Simulation summary

According to DD-PBE0 on HSE06 geometries, the Hf(Al)–Ti(Al) center in wurtzite AlN [P6_3mc] (charge -1, spin 3/2, about C1 symmetry, nucleus: Ti with 4 N at 2.07 to 2.18 Å, part of the defect and with the most spin) (remark: transition-metal guests' couplings missed their lab check; the ground state is unsure; much of the isotropic part may be the PAW potential's error; the orbital term is left out, and may be large) has a ⁴⁷Ti isotropic hyperfine coupling constant of 4.06 MHz.